Simulation summary

- monoclinic CrIn34Mg4N40Sn (space group Pm): r2SCAN meta-GGA G-modulus 54 GPa, elastic modulus 144 GPa
- Bi6NbO8Cl7 (space group P21/m): r²SCAN+D4 G-modulus 29 GPa, elastic modulus 72 GPa
- anti-CdCl2-type diyttrium carbide: r2SCAN meta-GGA G-modulus 33 GPa, elastic modulus 85 GPa
- BeGa2SiN4 (space group Pna21): r2SCAN meta-GGA G-modulus 142 GPa, elastic modulus 349 GPa
- Cu2BeSiS4 (space group I-4): r²SCAN+rVV10 G-modulus 48 GPa, elastic modulus 123 GPa
- trigonal AsCl2PSi2 (space group P3): r2SCAN meta-GGA G-modulus 5 GPa, elastic modulus 12 GPa
- rhombohedral BCdNO (space group R-3c): r2SCAN meta-GGA G-modulus 31 GPa, elastic modulus 85 GPa
- Ca3ZnO (space group Pm-3m): r2SCAN meta-GGA G-modulus 32 GPa, elastic modulus 79 GPa
- trigonal Be3Cu2Ni (space group P-3m1): r2SCAN meta-GGA G-modulus 79 GPa, elastic modulus 205 GPa
- tetragonal Ge2Ni2Y (space group I4/mmm): r²SCAN+U G-modulus 55 GPa, elastic modulus 145 GPa
- tetragonal BaLa2NiO5 (space group P4/nmm): r²SCAN+U G-modulus 53 GPa, elastic modulus 135 GPa
- alpha-silver antimony sulfide (space group C2/c): r²SCAN+rVV10 G-modulus 12 GPa, elastic modulus 31 GPa